First-principles data

| Compound | Symmetry | Case | Functional | Remark | Result |
|---|---|---|---|---|---|
| C7H5NS5 | P-1 | -1% uniaxial strain along [100] | HISS | - | electron effective mass 1.58 m0 |
| ordered Si0.5Sn0.5 | No. 82 | under biaxial strain of -1.6% in the (001) plane | DFT (PBEsol) | - | cell volume per atom 26 Å³ per atom |
| B5NPAs3 | Imm2 | - | mBJ | - | theoretical lowest direct bandgap 1.044 eV |
| CsCrAs2S7 | No. 5 | in the CsCrP2S7 lattice | DFT (r2SCAN) | - | maximum atom-resolved spin moment 2.809 Bohr magnetons |
| PbGe8C7 | No. 156 | - | MS1 | - | D(E) averaged from about 0.4 eV below to about 0.4 eV above EF 0.203 states/eV per atom |
| YAg2Ga2 | I4/mmm | - | DFT (r2SCAN) | - | density ρ 7.550 g/cc; average nearest-neighbor distance ⟨dNN⟩ 2.645 Å; lattice parameter a 4.266 Å; lattice parameter c 10.73 Å; average nearest-neighbor distance at the 5-coordinate Ga site 2.559 Å |
| C4H8N10O8 | No. 2 | - | SOGGA | - | theoretical band-gap energy 2.6 eV |
| BaCaAg2As2 | No. 164 | -1.5% [11-20] uniaxial strain | r²SCAN0 | - | theoretical lowest direct bandgap 1.387 eV |
| Hf2SnS4Se2 | No. 156 | under biaxial strain of +1.5% in the (0001) plane | HSE06+D3(BJ) | - | theoretical band-gap energy 1.4 eV |
| AuCl3 | No. 14 | - | DFT-LDA | doubtful | directionally averaged hole effective mass (harmonic mean) 2.648 m0 |
| AgCu8 | No. 162 | +1% [1-100] uniaxial strain | DFT (PBEsol) | - | energy relative to the unstrained structure 0.577 meV per atom; uniaxial stress (tension positive) 1.695 GPa |
| Hf2AuAl | No. 139 | - | WC | - | D(E) averaged from about 0.2 eV below to about 0.2 eV above EF 0.884 states/eV per atom; mean carrier speed at the Fermi energy 4.210 10⁵ m/s |
| CoAg | No. 156 | in the CoCu lattice | TM | - | D(E) averaged from about 0.2 eV below to about 0.2 eV above EF 0.493 states/eV per atom; mean carrier speed at the Fermi energy 5.208 10⁵ m/s; spin polarisation near the Fermi level -45.92 %; maximum atom-resolved spin moment 1.594 Bohr magnetons |
| C7H13ClN2O5 | No. 14 | [001]–[010] shear strain: +2.4% | PBE0 | - | theoretical band-gap energy 6.9 eV |
| CdAl2O4 | P-42m | - | DFT (r2SCAN) | - | VRH shear modulus G 39.80 GPa; Young's modulus (Voigt–Reuss–Hill average) 107.1 GPa; C11 145.6 GPa; C12 116.0 GPa; C13 82.85 GPa |
| Nb2Mo3 | No. 166 | - | hybrid DFT (HSE06) | - | formation energy per atom -0.1 eV/atom |
| ZrCoGe | Pnma | -0.5% biaxial strain in the (001) plane | DFT (r2SCAN) | - | D(E) averaged from about 0.4 eV below to about 0.4 eV above EF 0.666 states/eV per atom; energy relative to the unstrained structure 0.643 meV per atom; average in-plane stress (σxx + σyy)/2 (tensile > 0) -1.388 GPa |
| ScSiTe3 | No. 148 | - | CAM-B3LYP | - | theoretical lowest direct bandgap 4.394 eV |
| LaScAl2O6 | No. 164 | - | DFT (r2SCAN) | - | cell volume per atom 12 Å³ per atom |
| CoPt2Pd2 | No. 139 | - | SevenNet-l3i5 (machine-learned potential) | - | VRH shear modulus G 67.46 GPa; Young's modulus (Voigt–Reuss–Hill average) 182.9 GPa; C11 351.1 GPa; C12 132.1 GPa; C13 182.2 GPa; C33 227.6 GPa |
| Ti5Te4 | No. 87 | - | MACE-MPA-0 (machine-learned potential) | - | formation energy per atom -0.7 eV/atom |
| Ti5Sn | No. 65 | - | DFT (PBEsol) | - | bulk modulus B 119 GPa |
| HfZrPt2Pd4 | No. 123 | - | TM | - | D(E) averaged from about 0.2 eV below to about 0.2 eV above EF 0.260 states/eV per atom |
| In2GaTe2S | No. 99 | - | LAK | doubtful: it includes the strain energy of another functional's geometry | formation energy per atom -0.2 eV/atom |
| ScPt5As | No. 123 | - | r²SCAN+rVV10 | - | formation energy per atom -0.8 eV/atom |
| Sc2Ti2MoAl3 | I-4m2 | - | PET-OMat-S (machine-learned potential) | without LO-TO splitting | highest optical phonon frequency at Γ 339 cm⁻¹ |
| SnSSe | No. 186 | - | rev-vdW-DF2 | - | electron effective mass 0.31 m0 |
| BeAg2SnTe3S | No. 1 | - | MACE-MPA-0 (machine-learned potential) | - | cell volume per atom 28 Å³ per atom |
| BaCdBiBr | No. 129 | - | hybrid DFT (HSE06) | - | theoretical band-gap energy 0.0 eV |
| La2CdO4 | No. 64 | - | DFT (PBEsol) | - | 50th-percentile optical transition energy 7.236 eV |
| CaB2S4 | I4/m | - | hybrid DFT (HSE06) | - | theoretical lowest direct bandgap 3.833 eV |
| CdSn2O2Br2 | C2/m | - | vdW-DF3-opt2 | - | cell volume per atom 23 Å³ per atom |